Computed values

According to r2SCAN meta-GGA, Al₂F₂O₄Si (Pnma) has an Al 3p electron count per atom (filled states) of 0.6, a band center ε_3p − E_VBM of occupied Al states of -4.55 eV, a Si 3p electron count per atom (filled states) of 0.9, a band center ε_3p − E_VBM of occupied Si states of -4.42 eV, an O 2p electron count per atom (filled states) of 5.2 and a band center ε_2p − E_VBM of occupied O states of -2.77 eV.
According to r2SCAN meta-GGA, Rh₆TiZr (P6₃/mmc) has a Zr 4d electron count per atom (filled states) of 3.0, a centre of gravity of the occupied Zr 4d states with respect to the Fermi energy of -3.08 eV, a Ti 3d electron count per atom (filled states) of 2.7, a centre of gravity of the occupied Ti 3d states with respect to the Fermi energy of -2.09 eV, a Rh 4d electron count per atom (filled states) of 8.2 and a centre of gravity of the occupied Rh 4d states with respect to the Fermi energy of -2.77 eV.
According to r2SCAN meta-GGA, B₂Rh₇Sr₃ (R3̄m) has a Rh 4d electron count per atom (filled states) of 8.4, a centre of gravity of the occupied Rh 4d states with respect to the Fermi energy of -2.20 eV, a B 2p electron count per atom (filled states) of 2.3 and a centre of gravity of the occupied B 2p states with respect to the Fermi energy of -4.14 eV.
According to r2SCAN meta-GGA, Fe2As3Se (Pm) has a Se 4p electron count per atom (filled states) of 4.2 and a centre of gravity of the occupied Se 4p states with respect to the Fermi energy of -4.39 eV.
According to r2SCAN meta-GGA, Gd₄N₂SSe₂ (C2/m) has a Gd 5d electron count per atom (filled states) of 1.7, a band center ε_5d − E_VBM of occupied Gd states of -2.29 eV, a Gd 4f electron count per atom (filled states) of 7.1, a band center ε_4f − E_VBM of occupied Gd states of -3.64 eV, a N 2p electron count per atom (filled states) of 4.0 and a band center ε_2p − E_VBM of occupied N states of -1.21 eV.
According to r2SCAN meta-GGA, In₂NbPt₉ (P4/mmm) has an In 5p electron count per atom (filled states) of 2.1 and a centre of gravity of the occupied In 5p states with respect to the Fermi energy of -4.79 eV.
At the r2SCAN meta-GGA level, NbMnFeSi (F-43m) shows a Si 3p electron count per atom (filled states) of 3.0 and a band center ε_3p − E_VBM of occupied Si states of -4.42 eV.
According to r²SCAN+rVV10, C₁₉H₁₆CrO₃Si (P1̄) has a Cr 3d electron count per atom (filled states) of 5.2, a band center ε_3d − E_VBM of occupied Cr states of -1.34 eV, a H 1s electron count per atom (filled states) of 0.6, a band center ε_1s − E_VBM of occupied H states of -5.74 eV, a Si 3p electron count per atom (filled states) of 1.6 and a band center ε_3p − E_VBM of occupied Si states of -4.12 eV.